Within PET-OMAD-S (machine-learned potential), Au3InSnBi (space group No. 146) (applied [11-20]–[1-100] shear of +3.6%) (remark: without LO-TO splitting) is found to have a highest-frequency Γ mode without LO–TO splitting of 154 cm-1. Within TM, tetragonal GaAgMg<sub>2</sub>Te<sub>4</sub> (space group I-42m) is found to have a hole conductivity effective mass (directional harmonic mean) of 0.366 mₑ. monoclinic NbTaHfC<sub>2</sub> (space group C2) was studied in optB88-vdW, where its volume per atom equals 13.9 Å³/atom. Within M05-2X, hexagonal AgCaSb (space group P6<sub>3</sub>mc) is found to have a calculated E<sub>g</sub> of 2.86 eV. Within DFT-HSE06, trigonal Ge<sub>11</sub>C<sub>5</sub> (space group P3m1) is found to have a D(E) averaged from about 0.4 eV below to about 0.4 eV above E<sub>F</sub> of 0.107 states/eV per atom. rhombohedral AlB (space group R-3m) was studied in HSE03, where its calculated E<sub>g</sub> equals 0.00 eV. YCdIn2 (space group C2/m) was studied in TM, where its D(E) averaged from about 0.4 eV below to about 0.4 eV above E<sub>F</sub> equals 0.373 states/eV per atom. Rb2CN2 (space group C2/m) was studied in DFT-HSE06, where its E<sub>f</sub> equals -0.46 eV per atom.